DFT results

Formula  Space group  System  Method  Remark  Result
thermal ALD of Al3Sc on Al/Sc-terminated Al3Sc(111) from ScCp2Cl, then Al(CH3)3, then H2  -  doses: 10 Pa for 2 s then 100 Pa for 10 s then 100 Pa for 10 s, with 5 s purges  a mean-field microkinetic model on rev-vdW-DF2 (worse than guessing on published processes)  this model missed its lab check; the model has no sink for the precursor's carbon, so any that stays limits growth; saturation is unsure, as dense layers rebuild the surface; no growth of Al3Sc, with solid C favoured; that may be false, as this functional puts deposition too far uphill; not yet steady  net growth per cycle of aluminum at a deposition temperature of 200 °C 0.00 atoms/nm²; net growth per cycle of scandium at a deposition temperature of 200 °C 0.00 atoms/nm²
adsorbed layer of CH3C on Si-terminated CoSi2(111)  -  1.12 nm² cell  rev-vdW-DF2  not checked against measurements; the surface itself rearranges; lies above a mixture of thinner and denser layers in rev-vdW-DF2  adsorbate formation energy averaged over the layer, 2.7 nm⁻², with chemical potentials set by CH4(g) and H2(g) 2.38 eV; adsorbate formation energy averaged over the layer, 4.5 nm⁻², with chemical potentials set by CH4(g) and H2(g) 2.34 eV
AuGeLa  P63mc  r2SCAN structure  HSE06 + Boltzmann transport with a constant mean free path  the same calculation in r2SCAN missed its lab check; the mean Hall coefficient's sign depends on the scattering that is assumed; so anisotropic that a polycrystal's value can lie far from the mean  ordinary R_H at 295 K (H ∥ a, low-field limit, negative if electron-like) -11.3 ×10⁻¹⁰ m³/C; 295 K low-field ordinary Hall coefficient (B along c, electrons negative, holes positive) -8.89 ×10⁻¹⁰ m³/C; ordinary Hall coefficient R_0 in the weak-field limit at 295 K, averaged over directions (negative for electron-like carriers) -10.5 ×10⁻¹⁰ m³/C
fluorinated hexagonal La2O3(0001), with 15.0 F per nm²  -  surface F atom (bonded to 4 La; 2.3 Å below the surface's top heavy atom; one of 4 alike)  PBEsol ΔSCF on r²SCAN+rVV10 geometries  its lab check passed, but had no case like this; one of several forms of this termination; the surface is metastable, as it has a lower form; a little less sure, as it converged slowly  E_B(F 1s) (E_vac = 0, calibrated to one experimental line) 690.42 eV
a-GaZnO (Ga:Zn = 1:5)  -  Zn atom (bonded to 4 O; 3.70 Å from the defect) at interstitial H (charge -1; as a hydroxyl; nearest metals Zn at 2.3 Å, Zn at 2.4 Å, Ga at 2.5 Å, Zn at 2.5 Å and Zn at 2.6 Å)  LAK on r²SCAN geometries  such values missed their lab check; a learned potential made the glass; it may ionize in a larger cell; metals trap two of the electrons, and in HSE06 such forms are almost never as stable as charge +1; includes a lasting rearrangement of the glass  ⁶⁷Zn quadrupole coupling C_Q (eQV_zz/h) -29.1 MHz
Al7Ca3Cu2  R-3m  r2SCAN structure  LAK  -  ρ₀λ product along a (constant mean free path approximation) 13.7 ×10⁻¹⁶ Ω m²; product of bulk resistivity and electron mean free path for current along c, with constant mean free path 24.9 ×10⁻¹⁶ Ω m²; ρλ product (constant mean free path, from the direction-averaged conductivity) 16.1 ×10⁻¹⁶ Ω m²
InGaZnO4 (amorphous, 6.9 surface OH per nm²)  -  surface O atom (bonded to 2 Zn, and to Al of the adsorbate; 0.1 Å below the adsorbate-free surface's top heavy atom) beside the adsorbed product of the step O-AlMeCl* + H2O → O-AlCl(OH)* + CH4 (earlier: AlMe2Cl monomer binds at O-H and loses Me as CH4), coverage 0.86 per nm²  HSE06 ΔSCF on r²SCAN+rVV10 geometries  its lab check passed, but had no case like this; one small patch, and a learned potential made the glass; the surface is metastable, as it has a lower form; the product may have lower forms  O 1s core-level binding energy (CLBE, from the surface's pre-adsorption vacuum level, aligned to one measured peak) 535.03 eV; XPS chemical shift of O 1s from the substrate component 0.50 eV
wurtzite AlN co-doped with Ca (8.33% of cation sites) and Si (8.33% of cation sites)  -  (0001) film at -2% biaxial strain, one quasi-random Al40Ca4Si4N48 cell  DFT (PBEsol)  not checked against measurements  unit-cell edge length a 3.086 Å; c lattice parameter 5.109 Å
a-TiO2 with an OH site density of 4.1 sites/nm²  -  reaction C4H9S* → C4H8 + S* + H* at a full inhibitor layer of butanethiol (bound by BuSH + OH* → C4H9S* + H2O; 2.7 per nm²), 1.46 nm² cell  transition-state theory on optB88-vdW//r²SCAN+rVV10  r2SCAN+rVV10 missed its lab check on layers' densities and losses; one patch of a glass that a learned potential made; other bonds change too; the loss may only thin the layer; with estimated vibrations  log10 of the net rate per site in s⁻¹ at 150 °C, for this reaction in the absence of competing ones -9.7; log10 of the net rate per site in s⁻¹ at 250 °C, for this reaction in the absence of competing ones -5.4; log10 of the net rate per site in s⁻¹ at 350 °C, for this reaction in the absence of competing ones -2.5; log10 of the net rate per site in s⁻¹ at 450 °C, for this reaction in the absence of competing ones -0.4
a-InGaZnO (In:Ga:Zn = 1:3:6)  -  O atom (bonded to 1 In and 3 Zn at 1.90 to 2.18 Å), defect-free, quenched sample 3  HSE06 on r²SCAN geometries  such values missed their lab check; a learned potential made the glass  ¹⁷O quadrupolar coupling constant C_Q 3.12 MHz
hcp Ru(11-20) surface covered by a thin Al2O3 layer quenched from the melt  -  layer of 50 atoms per nm², mean of 2 samples, 80 Å² surface cell  r²SCAN + Boltzmann transport  this method missed its lab check; a learned potential made the layer  diffuse scattering fraction 1 - p (0 for specular scattering) 0.807; thickness-normalized surface resistivity contribution, Δρ·t per surface, thick film, current-direction average 6.22 μΩ cm nm; excess resistivity × film thickness per surface, thick-film limit, for current flow along [0001] 3.49 μΩ cm nm; excess resistivity × film thickness per surface, thick-film limit, for current flow along [1-100] 8.94 μΩ cm nm
a-SiO2 with an OH site density of 4.1 sites/nm²  -  reaction O-H* + Hf(NMe2)4 → O-Hf(NMe2)3* + HNMe2 (Hf(NMe2)4 = tetrakis(dimethylamido)hafnium) at a full inhibitor layer of trimethoxy(propyl)silane (bound by Si(nPr)(OMe)3 + H* → SiC5H13O2* + CH4O; 2.8 per nm²), 1.45 nm² cell, gas at 10 Pa  transition-state theory on optB88-vdW//r²SCAN+rVV10  not checked against measurements; from a constrained structure, not a true saddle; one patch of a glass that a learned potential made; the slab has a lower form; with estimated vibrations  activation energy of the reaction from the adsorbed state, from the local Arrhenius slope at 250 °C 2.50 eV; log10 of the first-order rate constant for reaction of the adsorbed species, in s⁻¹, at 250 °C -14.2; log10 of the fraction of impinging molecules that react at 250 °C -25.3